Calculated properties

At the TPSS level, Sc₂PSe (space group P4/mmm, tetragonal) (in the unit cell of Sc₂AsSe) shows a N(E) within ~0.2 eV of EF of 0.401 states/eV per atom and a mean magnitude of the group velocity on the Fermi surface of 6.196 10⁵ m/s.